Simulation summary

α-cristobalite SiO2(101) with 4.9 single silanols per nm², band of the antisymmetric Hf-Cl stretch of Cl bonded to Hf (one mode per cell) at the reacting site after the step Y-O-H* + HfCl4 → Y-O-HfCl3* + HCl (earlier: YCp3 binds at O-H and loses Cp as CpH, then H2O replaces the grafted group's Cp with OH, releasing CpH (twice)), 1.6 nm² cell by PBEsol (remark: not checked against measurements; another conformer than in r2SCAN+rVV10; one OH had gained or lost an atom beforehand, which the equation doesn't show; the product may have lower forms; less sure, as it couples to atoms that were held; rough, from few k-points) -> IR band intensity per simulation cell (sum over both field directions parallel to the surface) 110 km/mol